When Pd2CuAu3In3 intermetallic (space group P-62m) is calculated with DFT (r2SCAN), the interband ε2 (0.5 eV) is 86, the interband ε2 (0.75 eV) is 105, the interband ε2 (1 eV) is 43, the interband ε2 (1.25 eV) is 25, the interband ε2 (1.5 eV) is 16 and the interband ε2 (2 eV) is 7.4.

When HfZrCu2Ge4 (space group P4mm) is calculated with DFT (r2SCAN), the interband ε2 (3 eV) is 17 and the interband ε2 (5 eV) is 12.